Computed values

BeCu2SiSe4 (space group I-42m), As substitutional on Se (As(Se)), 5% As
functional: r2SCAN+D3(BJ)
net magnetic moment of the simulation cell (spin only): 0.922 Bohr magnetons
largest atomic spin magnetic moment: 0.135 Bohr magnetons

ScMnAsO (space group P4/nmm), Hf substitutional on Sc (Hf(Sc)), 1 in 8
functional: HSE06
N(E) within ~0.4 eV of EF: 0.261 states/eV per atom
spin polarization ratio near the Fermi energy: 16.44 %
largest atomic spin magnetic moment: 3.668 Bohr magnetons